First-principles data

Crystal; Space group; Case; observed; Method; Remark; Result
LaZnPO; No. 129; (101) surface, thickness t = 10.9 Å; -; HSE06; -; electron affinity χ 1.27 eV
KMnF3; P21/m; (001) surface, 8.8 Å film; -; r2SCAN; not the ground state; maximum spin magnetic moment on a single atom 4.624 μB
actinium oxychloride; No. 129; neutral point defect V_Cl, 24-site supercell; -; r2SCAN; -; "net spin magnetic moment per cell 0.999 μB; maximum spin magnetic moment on a single atom 0.028 μB"
chalcopyrite silver gallium telluride; -; point defect Ti_Ag, 1 out of 8; undoped AgGaTe2 (chalcopyrite, I-42d): band gap 1.32 eV (300 K); HSE06; -; "calculated largest energy gap near the Fermi level 0.931 eV; calculated energy of the lowest unoccupied state relative to the highest occupied state 0.000 eV"
A15 chromium; -; point defect Si_Cr (14-fold site), 1 out of 32; -; r2SCAN-L; -; DOS near EF (about ±0.4 eV) 0.835 states/eV per atom
LiTl2TiCl6; R-3; -; -; r2SCAN; doubtful: the run may have ended in a false, metastable or unconverged electronic or spin state; "DOS near EF (about ±0.4 eV) 0.289 states/eV per atom; electron spin polarization in an energy window around EF 99.95 %; maximum spin magnetic moment on a single atom 0.880 μB"
InGa5P6; Pmm2; neutral In-on-Ga antisite (site 2 of 3), 24-atom cell; -; r2SCAN; -; "mean outward relaxation of the nearest neighbours around the defect 0.135 Å; largest atomic shift in the host crystal 0.148 Å"
HfNi6Sb; No. 123; neutral point defect V_Ni (next to 8 Ni and 4 Sb), relative to the pure elements, supercell of 32 atoms; -; HSE06; doubtful: it includes the strain energy of another functional's geometry; E_form 0.83 eV
LaY5As6; C2/m; -; -; HSE06; doubtful: it includes the strain energy of another functional's geometry; enthalpy of formation -1.81 eV/atom
CaB2GeO6; No. 148; point defect Cr_Ge, 1 out of 4; -; HSE06; -; ΔE_sub -0.15 eV
antiperovskite La3AlN; No. 221; point defect Ga_Al, 1 out of 8; -; r2SCAN+SOC; -; DOS near EF (about ±0.4 eV) 0.516 states/eV per atom
InAl2C; No. 194; -; -; r2SCAN; without LO-TO splitting; highest Γ-point phonon frequency 573 cm⁻¹
La4Ti3O12; No. 148; point defect P_O (4-fold site), 1 out of 24; -; HSE06; -; ΔE_sub 6.45 eV
NbWMo2; No. 216; -; -; PBEsol; -; "C44 97.29 GPa; VRH Poisson's ratio 0.309; polycrystalline P-wave velocity 5.857 km/s; polycrystalline transverse sound velocity 3.078 km/s; elastic Debye temperature θD 407.6 K"
Sc4P2SeS; No. 15; -; -; r2SCAN; -; volume per atom 18.9 Å^3/atom
SrMg2H6; P-31m; Au substituting for Mg, 1 in 6; -; PBEsol; -; "calculated largest energy gap near the Fermi level 1.170 eV; calculated energy of the lowest unoccupied state relative to the highest occupied state 0.030 eV"